{"compound": "hydroxylated monoclinic HfO2(-111), with 2.3 terminal OH and 2.3 bridging OH per nm²", "system": "C atom (in C4FeO4; bonded to O and Fe; one of 4 alike) of the adsorbed product of the step Fe(CO)5 → Fe(CO)4* + CO, coverage 0.76 per nm²", "method": "PBEsol ΔSCF on r2SCAN+rVV10 geometries", "remark": "its lab check passed, but had no case like this; the product may have lower forms; less sure, as electrons probably drifted into a level that the hole pulls down", "C 1s binding energy (referenced to the vacuum level of the adsorbate-free surface, calibrated to one measured line) [eV]": 292.11}